| Compound | Space group | Theory | Result |
|---|---|---|---|
| monoclinic C$_{18}$H$_{13}$Br$_{2}$Cl | C2 | r²SCAN+rVV10 | field gradient Vzz (Cl) 34.8 ×10²¹ V/m²; field gradient's asymmetry (Cl) 0.13; quadrupole coupling size (Cl) 68.7 MHz; highest NQR line (Cl) 34.4 MHz |
| tetragonal Al$_{8}$Cr$_{4}$Er | I4/mmm | DFT (r2SCAN) | field gradient Vzz (Cr) -3.25 ×10²¹ V/m²; field gradient's asymmetry (Cr) 0.17; quadrupole coupling size (Cr) 11.8 MHz; highest NQR line (Cr) 5.92 MHz |
| orthorhombic NiCuRb$_{2}$O$_{4}$ | Fdd2 | r²SCAN+U | field gradient Vzz (Cu) -7.82 ×10²¹ V/m²; field gradient's asymmetry (Cu) 0.39; quadrupole coupling size (Cu) 41.6 MHz; highest NQR line (Cu) 21.3 MHz; field gradient Vzz (Ni) -13.9 ×10²¹ V/m²; field gradient's asymmetry (Ni) 0.57 |
| cubic ordered In$_{0.25}$Ga$_{0.75}$As | P$\bar{4}$3m | r²SCAN+rVV10 | field gradient Vzz (In) 0.00 ×10²¹ V/m²; field gradient Vzz (Ga) -1.23 ×10²¹ V/m²; field gradient's asymmetry (Ga) 0.00; quadrupole coupling size (Ga) 5.10 MHz; highest NQR line (Ga) 2.55 MHz; field gradient Vzz (As) -3.17 ×10²¹ V/m² |
| orthorhombic Ti$_{2}$Si | Pnma | DFT (r2SCAN) | field gradient Vzz (Si) 3.05 ×10²¹ V/m²; field gradient's asymmetry (Si) 0.37 |
| hexagonal Ru$_{3}$LaSi$_{2}$ | P6/mmm | DFT (r2SCAN) | field gradient Vzz (La) 29.4 ×10²¹ V/m²; field gradient's asymmetry (La) 0.00; quadrupole coupling size (La) 147 MHz; highest NQR line (La) 31.4 MHz; field gradient Vzz (Ru) 7.49 ×10²¹ V/m²; field gradient's asymmetry (Ru) 0.82 |
| trigonal Y$_{3}$SBr$_{7}$ | P3m1 | r²SCAN+rVV10 | field gradient Vzz (Y) -2.02 ×10²¹ V/m²; field gradient's asymmetry (Y) 0.97; field gradient Vzz (S) 0.13 ×10²¹ V/m²; field gradient's asymmetry (S) 0.00; quadrupole coupling size (S) 0.218 MHz; highest NQR line (S) 0.109 MHz |
| monoclinic Ni$_{2}$Ca$_{2}$Ge | C2/c | DFT (r2SCAN) | field gradient Vzz (Ca) 3.39 ×10²¹ V/m²; field gradient's asymmetry (Ca) 0.79; quadrupole coupling size (Ca) 3.34 MHz; highest NQR line (Ca) 0.669 MHz; field gradient Vzz (Ni) 3.52 ×10²¹ V/m²; field gradient's asymmetry (Ni) 0.91 |
| monoclinic PtCuO$_{4}$ | P2$_{1}$/c | r²SCAN+U | field gradient Vzz (Cu) -3.38 ×10²¹ V/m²; field gradient's asymmetry (Cu) 1; quadrupole coupling size (Cu) 18.0 MHz; highest NQR line (Cu) 10.4 MHz |
| tetragonal AlAu$_{2}$MgCa | I$\bar{4}$m2 | DFT (r2SCAN) | field gradient Vzz (Ca) 1.93 ×10²¹ V/m²; field gradient's asymmetry (Ca) 0.00; quadrupole coupling size (Ca) 1.90 MHz; highest NQR line (Ca) 0.407 MHz; field gradient Vzz (Mg) 0.26 ×10²¹ V/m²; field gradient's asymmetry (Mg) 0.00 |
| hexagonal GdRb$_{3}$Si$_{2}$O$_{7}$ | P6$_{3}$/mmc | DFT (r2SCAN) | field gradient Vzz (Gd) 0.41 ×10²¹ V/m²; field gradient's asymmetry (Gd) 0.00; quadrupole coupling size (Gd) 12.7 MHz; highest NQR line (Gd) 6.33 MHz; field gradient Vzz (Si) 2.71 ×10²¹ V/m²; field gradient's asymmetry (Si) 0.00 |
| Li2MnSiS4 | Pna21 | DFT (r2SCAN) | field gradient Vzz (Mn) -1.28 ×10²¹ V/m²; field gradient's asymmetry (Mn) 0.49; quadrupole coupling size (Mn) 10.2 MHz; highest NQR line (Mn) 2.94 MHz; field gradient Vzz (Si) 0.24 ×10²¹ V/m²; field gradient's asymmetry (Si) 0.57 |